Computed values

(N2H6)(HPO3F)2 in C2/c, No. 15 | r2SCAN+rVV10 | zz component of the N electric-field-gradient tensor in its principal axis system: 8.71 ×10²¹ V/m² | EFG asymmetry (N): 0.07 | modulus of the nitrogen nuclear quadrupole coupling e²Qq/h: 4.31 MHz | maximum nitrogen nuclear quadrupole resonance (NQR) frequency: 3.30 MHz | zz component of the P electric-field-gradient tensor in its principal axis system: 6.66 ×10²¹ V/m² | EFG asymmetry (P): 0.71
BaIn6 in P4/nbm, No. 125 | r2SCAN meta-GGA | interband contribution to ε_2 at 0.5 eV: 44 | interband contribution to ε_2 at 0.75 eV: 37 | interband contribution to ε_2 at 1 eV: 45 | interband contribution to ε_2 at 1.25 eV: 39 | interband contribution to ε_2 at 1.5 eV: 32 | interband contribution to ε_2 at 2 eV: 29
HgC4N3H5Cl2 in P2_1/m, No. 11 | r2SCAN+rVV10 | bulk-to-shear modulus ratio: 2.63 | longitudinal wave speed c_L: 2.77 km s⁻¹ | speed of sound (transverse waves): 1.39 km s⁻¹ | Debye-averaged speed of sound: 1.56 km s⁻¹ | characteristic Debye temperature Θ: 202 K | amorphous limit of the lattice thermal conductivity: 0.59 W m⁻¹ K⁻¹
Na6Ca3U2O12 in C2, No. 5 | r2SCAN meta-GGA | nearest-neighbour bond length d(U–O): 2.03 Å | nearest-neighbour bond length d(Ca–O): 2.26 Å | nearest-neighbour bond length d(Na–O): 2.28 Å
TlMgMnBr5 in C2/c, No. 15 | r2SCAN+U+rVV10 | energy separation to the next valence band of the same spin: 0.00 eV
C18H13BrN2O2 in Pc | r2SCAN+rVV10 | per-atom electron population of the occupied N(2p) states: 3.3 | DOS-weighted average of E − E_VBM over occupied N 2p states: -5.82 eV | per-atom electron population of the occupied Br(4p) states: 5.0 | DOS-weighted average of E − E_VBM over occupied Br 4p states: -3.07 eV
WRuPd in Cmcm, No. 63 | r2SCAN meta-GGA | bulk elastic modulus: 280 GPa
La2IrZn7 in P-4m2, No. 115, recoil-free γ-ray resonance absorption by iridium-193 | r2SCAN meta-GGA | Ir Mössbauer shift δ (w.r.t. Ir metal): 0.78 mm/s
SrLa5Au6 in Cmmm, No. 65 | r2SCAN meta-GGA | interband contribution to ε_2 at 0.5 eV: 50 | interband contribution to ε_2 at 0.75 eV: 30 | interband contribution to ε_2 at 1 eV: 24 | interband contribution to ε_2 at 1.25 eV: 16 | interband contribution to ε_2 at 1.5 eV: 13 | interband contribution to ε_2 at 2 eV: 15
LaHSe in P63/mmc | r2SCAN shifted to the HSE06 gap | n(E ⊥ c) at 589 nm: 2.81 | refractive index along the c axis at 589 nm: 2.79
TlBeCl3 in C2/m, No. 12 | r2SCAN+rVV10 | electron effective mass perpendicular to the bc plane: 0.37 m_e | b-axis electron effective mass: 0.55 m_e | electron effective mass along [001]: 1.0 m_e
L12 Cu3Ag | r2SCAN meta-GGA | reflectance at 450 nm: 56 % | reflectance at 550 nm: 66 % | reflectance at 633 nm: 76 % | reflectance at 650 nm: 80 %
Mg2Pd5Pt in Pbam, No. 55 | r2SCAN meta-GGA | zz component of the Mg electric-field-gradient tensor in its principal axis system: 0.08 ×10²¹ V/m² | EFG asymmetry (Mg): 0.46 | modulus of the magnesium nuclear quadrupole coupling e²Qq/h: 0.368 MHz | maximum magnesium nuclear quadrupole resonance (NQR) frequency: 0.106 MHz
V4O5F7 in P1 | r2SCAN+U | average Bader charge of V: 2.33 e | average Bader charge of O: -0.88 e | average Bader charge of F: -0.71 e
RbInP2Se6 in P-1, No. 2 | r2SCAN+rVV10 | modulus of the indium nuclear quadrupole coupling e²Qq/h: 44.2 MHz | maximum indium nuclear quadrupole resonance (NQR) frequency: 7.06 MHz
RbNbSi3O9 in P-6c2, No. 188 | r2SCAN meta-GGA | volume: 14.4 Å³ per atom
Ti5Tc4Cu in P4/mmm, No. 123 | r2SCAN meta-GGA | volume: 14.7 Å³ per atom
RbKCuF6 in P312, No. 149 | HSE06 hybrid DFT | largest sphere-integrated Cu moment magnitude: 0.53 μB | largest sphere-integrated F moment magnitude: 0.13 μB
LiZrPtTl in F-43m, No. 216 | r2SCAN meta-GGA | theoretical lowest direct energy gap with spin–orbit effects: 1.76 eV
CsKZnCl4 in P2_1/m, No. 11 | r2SCAN+rVV10 | per-atom electron population of the occupied Cs(5p) states: 6.0 | DOS-weighted average of E − E_VBM over occupied Cs 5p states: -6.08 eV | per-atom electron population of the occupied K(3p) states: 6.0 | DOS-weighted average of E − E_VBM over occupied K 3p states: -11.45 eV | per-atom electron population of the occupied Zn(3d) states: 10 | DOS-weighted average of E − E_VBM over occupied Zn 3d states: -4.83 eV
FeCo2 in Cmcm, No. 63 | r2SCAN meta-GGA | interband contribution to ε_2 at 3 eV: 18 | interband contribution to ε_2 at 5 eV: 4.6
ScIr4B in P6/mmm, No. 191 | r2SCAN meta-GGA | bulk resistivity times mean free path along the axis where the product is largest: 17.3 ×10⁻¹⁶ Ω m²
LaZn4Ga2 in Cmmm, No. 65 | r2SCAN meta-GGA | formation enthalpy: -0.38 eV atom⁻¹
BiBO3 in P2/c, No. 13 | r2SCAN meta-GGA | mass per unit volume: 6.86 g cm⁻³